According to DFT (PBEsol), a slab model of the (010) surface of ScHfAu4 (about 9 Å thick ({100} on the underlying tetragonal axes), with Hg for the outermost Au) has a near-Fermi-level density of states (DOS, window half-width ≈ 0.2 eV) of 0.544 states/eV per atom.

According to DFT (PBEsol), Ca6AuAg (space group I4/mmm) has a near-Fermi-level density of states (DOS, window half-width ≈ 0.2 eV) of 0.910 states/eV per atom, a Hill shear modulus of 13.56 GPa, a Hill-averaged Young's modulus of 34.83 GPa, an elastic stiffness constant C11 of 42.26 GPa, an elastic stiffness constant C12 of 22.28 GPa and an elastic stiffness constant C13 of 19.37 GPa.